First-principles data

Q: What does DFT-LDA give for cation-codoped polar orthorhombic HfO2 containing Sr (6.25% of cation sites) and Ta (12.5% of cation sites) (stress-free, one quasi-random Hf26Ta4Sr2O64 cell, single domain, axis 1 the long one and 3 along the polarization as counted from fluorite) (remark: not checked against measurements)?
A: The piezoelectric tensor component d33 is -1.3 pm/V, the piezoelectric tensor component d31 is -2.5 pm/V, the piezoelectric tensor component d32 is -2.4 pm/V, the piezoelectric tensor component d15 is -0.7 pm/V, the piezoelectric tensor component d24 is 10.2 pm/V and the d33,f of a substrate-clamped film along the c axis is -2.89 pm/V.

Q: What does ωB97M-V/C-PCM//B3LYP-D4 give for the aqueous PAA oxidation of the Si-C bond of Si(OH)2F-CH2SiH3, cluster model of SiC or SiCO (3 further explicit waters, etchant at 1 mol/L, multistep oxidation) (remark: this method missed its lab check; the change with temperature is unreliable; probably too high, as this functional overestimates saddles with a long O-O bond)?
A: The base-10 logarithm of the per-bond Eyring rate in s⁻¹ at 80 °C and an etchant concentration of 1 mol L⁻¹ is -12.2.

Task: estimate the r2SCAN meta-GGA result for Y on Al's site next to Zn on Al's site in alpha-Al2O3 (space group R-3c) (charge -1, atom: O with 2 Al at 1.75 to 1.83 Å, 1 Y at 2.04 Å and 1 Zn at 2.18 Å, 2.0 Å from the defect).
Answer: QTAIM atomic charge of O in the ground state -1.55 e and Δq_Bader(O) relative to the pristine bulk 0.13 e

Q: What does r2SCAN+rVV10 with HSE06 band edges give for a Cl substitutional on As (Cl_As) in ordered AlSb0.5As0.5 (space group #115) (an ordered alloy, in the growth that favours it most, with chemical potentials relative to the elements of -2.47 eV for Cl and -1.22 eV for As) (remark: not checked against measurements)?
A: The defect formation energy ΔH_D,q (q = +2, E_F = E_V) is 0.69 eV, the defect formation energy ΔH_D,q (q = 0, E_F = E_V) is 2.15 eV, the defect formation energy ΔH_D,q (q = -2, E_F = E_V) is 5.81 eV and the defect formation enthalpy with the Fermi energy at midgap is 2.02 eV.

Q: What does RPBE//r2SCAN+rVV10 give for the reaction HfCl4 → HfCl3* + Cl* (dissociative adsorption) on adsorbate-free β-Si3N4(0001) (1.50 nm² cell) (remark: r2SCAN+rVV10 missed its lab check on barriers; a higher saddle may lie on the way; other bonds change too; the saddle covers only a later part of the step; the saddle covers only part of the step)?
A: The reverse barrier is 2.14 eV.

Task: estimate the HISS result for near-interfacial N_i defect in an a-Al2O3/a-InGaZn4O7 stack (1.7 Å into the amorphous InGaZn4O7 from interface 1, bonded to 1 Al + 2 O at charge +3, bonded to 1 O + 3 Zn at charge -1) (remark: one site in one model; the glass itself may hold the carrier; not converged with the cell's size; its depth differs with its charge; the same calculation in HSE06 missed its lab check).
Answer: E_t − E_v (+2/0), a-InGaZn4O7 2.93 eV

Q: What does HSE06 hybrid DFT give for H_O (one H on an O site) in amorphous In-Ga-Zn oxide with In:Ga:Zn = 4:1:1 (mean over sites) (remark: a learned potential made the glass; not checked against measurements)?
A: The reaction energy (eV/H) for vacancy filling from gaseous H2, empty q = +2, filled q = +1, Fermi level pinned at the CBM, negative = favorable is 0.14 eV.

Task: estimate the GGA-PBEsol result for the band of the rock of SiH2 bonded to Cl and Ge (one mode per cell) at the reacting site after the step SiH3Cl(g) → SiH2Cl* + H* (at neighbouring atoms of two dimers in one row (bare Si and bare Ge)) on bare silicon (001) surface with a 2×1 reconstruction (2.4 nm² cell) (remark: not checked against measurements; the product may have lower forms).
Answer: per-cell infrared absorption intensity for light polarized normal to the surface 0.0 km/mol

Q: What does rev-vdW-DF2//r2SCAN+rVV10 give for the reaction O-H* + ZrCp(NMe2)3 → O-Zr(C5H5)(NMe2)2* + HNMe2 (first ligand exchange) on monoclinic HfO2(-111), hydroxylated with 2.3 nm⁻² terminal OH, 2.3 nm⁻² bridging OH and 2.3 nm⁻² H2O (1.31 nm² cell) (remark: r2SCAN+rVV10 missed its lab check on barriers; includes a rearrangement after desorption)?
A: The overall energy barrier including desorption (largest rise from any state to a later one) is 0.20 eV.

Q: What does CCSD(T)//ωB97X-D3(BJ) give for the gas-phase dissociative ionization e⁻ + GeMe(OMe)2 → Ge(OMe)2 + CH3⁺ + 2 e⁻ (remark: not checked against measurements)?
A: The E_th (thermochemical, 0 K) is 10.76 eV.

Q: What does ωB97X-D3(BJ) give for the vapor-phase conversion of RhH(CO)4 to Rh(N(CH3)2)(CO)4 by ligand exchange with SiH3N(CH3)2 (byproduct SiH4)?
A: The Rh–H interatomic distance for the bond that reacts in the first reactant is 1.58 angstrom, the Rh–H Mayer bond order in the first reactant (reacting bond) is 0.78, the Hirshfeld charge of Rh in the first reactant is 0.16 e, the second reactant's reacting Si–N bond length is 1.72 angstrom, the Mayer's bond order for the reacting silicon-nitrogen bond in the second-listed reactant is 1.11 and the Hirshfeld charge on Si in the second reactant is 0.34 e.

Q: What does harmonic transition-state theory on RPBE//rev-vdW-DF2 give for the reaction (CH3)3CNH2* → (CH3)3CNH* + H* on Mo(110) precovered with 10.7 NH per nm² (1.12 nm² cell) (remark: may be too fast, as any rise to the separated fragments isn't counted)?
A: The log10 of the reactive uptake coefficient at 300 °C, excluding site blocking by the layer is -19.2.

Task: estimate the harmonic transition-state theory on r2SCAN+rVV10//rev-vdW-DF2 result for the surface step NH3* + O* → NH2* + OH* on the (100) face of iridium (remark: the same calculation in rev-vdW-DF2 missed its lab check on barriers).
Answer: log10(k_rev/s⁻¹) at 300 °C, per site at unit coverages 5.1

Q: What does r2SCAN meta-GGA give for Ga2O3 (space group R-3c) (corundum-type structure, in tension along [2-1-10], other stresses relaxed) (remark: past the first instability in r2SCAN)?
A: The E_strain at tensile strain ε = 11.6% is 102.0 meV atom⁻¹, the E_strain at tensile strain ε = 12.1% is 108.4 meV atom⁻¹, the E_strain at tensile strain ε = 12.5% is 114.6 meV atom⁻¹, the E_strain at tensile strain ε = 13.1% is 123.6 meV atom⁻¹, the E_strain at tensile strain ε = 13.8% is 131.9 meV atom⁻¹ and the E_strain at tensile strain ε = 15% is 147.2 meV atom⁻¹.

Q: What does HSE06 on r2SCAN geometries give for a Zn atom (bonded to 4 O; 3.54 Å from the defect) at interstitial H (charge +1; as a hydroxyl; nearest metals Zn at 2.4 Å, In at 2.6 Å, In at 2.7 Å, In at 2.7 Å and Zn at 3.0 Å) in amorphous In-Zn-O with In:Zn = 2:1 (remark: such values missed their lab check; a learned potential made the glass; includes a lasting rearrangement of the glass)?
A: The electric quadrupole interaction constant C_Q(⁶⁷Zn) is 23.9 MHz.

Task: estimate the HSE06 hybrid DFT result for a Sr substitutional on Bi (Sr_Bi) in BiSbTe3 (space group #10) (an ordered alloy).
Answer: d_NN(Sr–Te) at q = -1 3.23 angstrom and distance of the Sr atom from the lattice site, charge -1 0.02 angstrom

Q: What does PBEsol on r2SCAN+rVV10 geometries give for a wurtzite Al0.67Sc0.33N(0001) film sandwiched between Ti-terminated TiN(111) electrodes under short-circuit conditions (8 cation planes thick, ordered alloy with zigzag chains of the rarer cation, rock-salt TiN strained to fit the film, abrupt single-domain model, with 1 N removed and 1 O added for each outermost cation at its top interface, polarized toward the top interface) (remark: not checked against measurements; the electrode is strained by up to 5.6%; a band edge is near the Fermi level in r2SCAN+rVV10, so carriers may spill into the film)?
A: The E_⊥ in the film (normal to the film plane, negative if opposing P) is -2.2 MV/cm.

Task: estimate the r2SCAN meta-GGA result for a Sc substitutional on In (Sc_In) in InN.
Answer: net atomic charge of Sc from Bader analysis, defect charge state 0 1.92 e

Task: estimate the r2SCAN+rVV10 result for In2S2Se quintuple layer of α-In2Se3 type (Se-In-S-In-S from the top) (the polar form is the one with its fourfold metal below, in the reversed form with its fourfold metal above, on the polar form's lattice) (remark: not checked against measurements).
Answer: shortest In–S interatomic distance for In with 6 neighbours 2.55 angstrom, largest In–S interatomic distance for In with 6 neighbours 2.78 angstrom, In-S distance for In with 4 neighbors 2.38 angstrom and In-Se distance for In with 4 neighbors 2.61 angstrom

Task: estimate the HSE06 hybrid DFT result for B_Si at a Si dangling bond with two Si and one O back-bonds near the Si(001)/Al2O3 interface (0.6 Å into the Si from interface 1, the upper (001) face of Si against Al2O3) (remark: one site in one model; not checked against measurements).
Answer: passivation reaction energy (negative if exothermic) exchanging atoms with α-rhombohedral B and Si (Fermi level at mid-gap of Si) -0.22 eV

Task: estimate the GGA-PBEsol result for the band of the symmetric N-C stretch of CH3 bonded to N (mixed with the torsion of OH bonded to Si; Si-O stretch of OH bonded to Si; the lower in wavenumber of 2 such; one mode per cell) at the reacting site after the step O-H* + SiMe2(NMe2)2 → O-SiMe(NMe2)2* + CH4 on α-cristobalite SiO2(101) with 4.9 single silanols per nm² (1.6 nm² cell) (remark: not checked against measurements; the product may have lower forms; rough, from few k-points).
Answer: infrared band strength per cell, summed over the two in-plane axes 130 km/mol

Q: What does ωB97X-D3(BJ) give for the gas-phase abstraction Cu(dmap)2 + OH → Cu(CH3N(CH3)CH2C(CH3)O)(dmap) + H2O (dmap: 1-dimethylamino-2-propoxide)?
A: The Hirshfeld atomic charge of copper in product 1 is 0.27 e, the interatomic distance R(O-H) of the newly created bond in the second product is 0.96 angstrom, the O–H Mayer bond order in the second product (new bond) is 1.00 and the Hirshfeld charge on O in the second product is -0.33 e.

Task: estimate the LAK on r2SCAN geometries result for an O atom (bonded to 1 In, 2 Ga and 1 Zn; 3.62 Å from the defect) at interstitial H (charge -1; as a hydroxyl; nearest metals Ga at 2.5 Å, Ga at 2.5 Å, Ga at 2.8 Å, In at 2.8 Å and In at 3.0 Å) in amorphous phase of In-Ga-Zn-O with 1:2:1 cation stoichiometry (remark: such values missed their lab check; a learned potential made the glass; it may ionize in a larger cell; metals trap two of the electrons, and in HSE06 such forms are almost never as stable as charge +1; includes a lasting rearrangement of the glass).
Answer: ¹⁷O quadrupole coupling C_Q (eQV_zz/h) 1.38 MHz

Q: What does HSE06 hybrid DFT give for a Cu substitutional on Y (Cu_Y) in cubic Y2O3 (space group #206) (on the Y site with 6 O neighbours at a mean 2.28 Å, net spin 1 μB at charge -1 and 0 μB at charge -2) (remark: it has rearranged away from the named sites)?
A: The configuration-coordinate difference ΔQ between the q = -1 and q = -2 equilibrium geometries is 4.78 amu^½ Å and the maximum atomic displacement between charge states -1 and -2 is 0.50 angstrom.

Q: What does rev-vdW-DF2 give for a 3-atom Mg cluster on 4H-SiC(0001), with one H on each top Si atom (lowest form found, unreacted with the surface) (remark: the same calculation in r2SCAN+rVV10 missed its lab check)?
A: The E_b = [n E_adatom/slab − E_cluster/slab − (n − 1) E_slab]/n is 0.13 eV, the energy to remove one atom from the cluster as an isolated adatom is 0.31 eV, the per-atom energy with the bulk metal as zero is 1.12 eV and the average binding energy per atom of the supported cluster, free-atom reference (positive = bound) is 0.26 eV.

Q: What does HSE06 on r2SCAN+rVV10 geometries give for wurtzite AlN with Y on 8.33% of the cation sites ((0001) film at -2% biaxial strain, one quasi-random Al44Y4N48 cell, uniform polarization reversal through the layered hexagonal structure)?
A: The computed band gap (at the transition state) is 3.94 eV.

Q: What does PBEsol on HSE06 geometries give for N on O's site next to Ta on Hf's site in HfZrO4 (space group Pc) (polar orthorhombic phase, Hf and Zr in alternate (001) planes, charge +1, spin 1/2, on the O site with 2 Hf and 1 Zr at a mean 2.11 Å, about C1 symmetry, nucleus: O with 2 Zr at 2.03 to 2.15 Å and 1 Hf at 2.14 Å, 2.86 Å from the atom with the most spin) (remark: this charge is never the stable one)?
A: The Fermi contact hyperfine coupling a_iso of ¹⁷O is -6.10 MHz, the axial component of the ¹⁷O hyperfine tensor, (A∥ − A_iso)/2 is -3.85 MHz, the ¹⁷O quadrupolar coupling constant C_Q is 1.62 MHz and the Voronoi spin population of the atom is 0.023 electrons.

Q: What does HISS give for interstitial O near the interfaces of the ZrO2/SiO2 stack on Si(001) (2.3 Å into the amorphous SiO2 from interface 3, the second interface of SiO2 with ZrO2, bonded to 1 O + 1 Si at charge 0, Fermi level at the VBM of Si, against O2 molecules) (remark: one site in one model; not checked against measurements)?
A: The E_form(q = 0) is 0.49 eV.

Task: estimate the r2SCAN+rVV10 result for BaTiO3 (perovskite, 8 f.u.) with 1 In-for-Ti and 1 Ta-for-Ti substitutions (lowest arrangement found, stress-free, space group Cm) (remark: not checked against measurements).
Answer: effective coordination number of Ti 4.9, maximum Ti displacement from the ideal position 0.21 angstrom, mean bond distance around Ta 1.988 angstrom, min. Ta bond length 1.937 angstrom, effective coordination number of Ta 5.9 and maximum Ta displacement from the ideal position 0.06 angstrom

Task: estimate the PBEsol on HSE06 geometries result for a regular C-C bond with added 2 F (charge +1; spin moment 1 μB; 0.1 Å into the 4H-SiC from the interface at the Si face (0001) of 4H-SiC; nearest its centre are F at 1.3 Å, C at 1.4 Å and C at 1.7 Å) in a stack of SiO2/4H-SiC (polar faces, model 4) (remark: atoms' shifts narrowly missed their lab check; one small model of the interface; the passivant doesn't stay bonded at the defect; a bond of the stack has broken; the named bond stays whole, and another breaks).
Answer: initial-state contribution to the defect-induced Si 2p binding-energy shift of an atom 4.1 Å from the defect's center 0.29 eV and initial-state contribution to the defect-induced O 1s binding-energy shift of an atom 4.9 Å from the defect's center 0.09 eV

Task: estimate the rev-vdW-DF2//r2SCAN+rVV10 result for the ligand transfer F* + CF3COOH → CF3COO* + HF, which hands CF3COO to a top Li atom (originally bonded to 5 F) on LiF(100) (1.18 nm² cell) (remark: r2SCAN+rVV10 missed its lab check on barriers; a lower path may exist; no saddle was found; the barrier may be largely the molecule's release from another site; the ligand ends on another atom).
Answer: activation energy from the adsorbed state 0.95 eV

Q: What does CCSD(T)//ωB97X-D3(BJ) give for the gas-phase ion-pair formation e⁻ + La(NMe2)2(OH) → La(NMe2)(OH)⁺ + NMe2⁻ + e⁻ (remark: not checked against measurements)?
A: The E_th (thermochemical, 0 K) is 7.59 eV.